Calculated properties

compound  system  theory  remark  length of the newly formed Ga-Br bond in the product [Å]
GaAs(110) whose top Ga and As atoms carry one OH and one H respectively  etch step *Ga + *AsH2 + HBr(g) → *Ga-Br + AsH3(g) (HBr turning AsH2 into AsH3; once the site has reacted with 1 HBr), 1.35 nm² surface cell  r2SCAN+rVV10  the surface is metastable, as it has a lower form  2.51